First-principles data

compound  symmetry  system  functional  remark  result
diamond cubic Si  Fd-3m  C on Si's site next to a vacancy of Si, charge -1, spin 1/2, about Cs symmetry, nucleus: Si with 4 Si at 2.34 to 2.38 Å, 5.91 Å from the atom with the most spin, mean of 2 alike  HSE06  -  spin density integrated over the atom's Voronoi cell 0.025 electrons; Ns↑ − Ns↓ in the atom's PAW sphere 0.002 electrons; p-orbital spin population in the atom's PAW sphere 0.010 electrons
monoclinic HfO2  P21/c  interstitial B, charge -2, spin 1/2, about C1 symmetry, nucleus: Hf with 7 O at 2.03 to 2.29 Å and 1 B at 2.55 Å, 2.55 Å from the atom with the most spin  PBEsol on HSE06 geometries  this charge is never the stable one  spin density integrated over the atom's Voronoi cell 0.143 electrons
4H-SiC  -  Fe incorporated on the Si sublattice, 4H polytype, charge +2, spin 1, on the hexagonal site of Si, about C3v symmetry, nucleus: Fe with 4 C at 1.91 Å, part of the defect and with the most spin  r2SCAN on HSE06 geometries  may be spin-contaminated  spin density integrated over the atom's Voronoi cell 2.311 electrons
quartz (SiO2)  P3221, no. 154  Al incorporated on the Si sublattice, charge 0, spin 1/2, about C1 symmetry, nucleus: Si with 4 O at 1.59 to 1.67 Å, 1.67 Å from the atom with the most spin  r2SCAN on HSE06 geometries  HSE06, which gave the structure, may spread the hole too far  spin density integrated over the atom's Voronoi cell -0.010 electrons
β-Si3N4  P63/m  P on Si's site next to P on Si's site, charge -1, spin 1/2, about C1 symmetry, nucleus: P with 2 N at 1.73 to 1.76 Å, part of the defect and with the most spin  r2SCAN on HSE06 geometries  this charge is never the stable one  spin density integrated over the atom's Voronoi cell 0.566 electrons